amorphous InGaZnO4 generated with a cooling rate of 270 K/ps, O atom (bonded to 1 Ga and 3 Zn at 1.89 to 2.14 Å), pristine structure from quench run 5 by HSE06 on r2SCAN geometries (remark: such values missed their lab check; a learned potential made the glass) => ¹⁷O quadrupolar coupling constant C_Q -3.37 MHz
amorphous oxide of In and Zn in the atomic ratio 1:3, O atom (bonded to 4 Zn; 3.32 Å from the defect) at interstitial H (charge -1; as H on metal; nearest metals Zn at 1.7 Å, Zn at 1.7 Å, Zn at 2.5 Å, Zn at 2.7 Å and Zn at 2.8 Å) by LAK on r2SCAN geometries (remark: such values missed their lab check; a learned potential made the glass; usually not the lowest form at this charge) => ¹⁷O quadrupolar coupling constant C_Q 1.68 MHz
a-In–Ga–Zn–O with cation ratio In:Ga:Zn = 1:3:2, O atom (bonded to 3 Ga at 1.87 to 1.88 Å), pristine structure from quench run 4 by LAK on r2SCAN geometries (remark: such values missed their lab check; a learned potential made the glass) => ¹⁷O quadrupolar coupling constant C_Q 5.46 MHz
a-In–Ga–Zn–O with cation ratio In:Ga:Zn = 4:2:3, O atom (bonded to 3 In; 2.89 Å from the defect) at interstitial H (charge +1; as a hydroxyl; nearest metals Zn at 2.4 Å, In at 2.4 Å, In at 2.7 Å, In at 2.8 Å and In at 3.0 Å) by r²SCAN (remark: such values missed their lab check; a learned potential made the glass) => ¹⁷O quadrupolar coupling constant C_Q 3.91 MHz, electric-field-gradient (EFG) asymmetry η 0.85